Compound  Symmetry  Method  Rigidity modulus [GPa]  Elastic modulus [GPa]
Y₂Ni₃Ga  P6₃/mmc  r²SCAN  56  144
CuNiVO₄  P4₁22  r2SCAN+U  50  137
InRuO4  P21/c  r²SCAN  82  218
ScNi₃  Cmcm  r²SCAN  72  188